r²SCAN on HSE06 geometries run on aluminum nitride (AlN), pair made of Ti substituting for Al and S substituting for N, charge 0, spin 1, about C3v symmetry, nucleus: Ti with 4 N at 2.04 to 2.42 Å and 1 S at 2.35 Å, part of the defect and with the most spin (remark: not checked against measurements) finished: quadrupole coupling eQVzz/h of ⁴⁷Ti = 1.09 MHz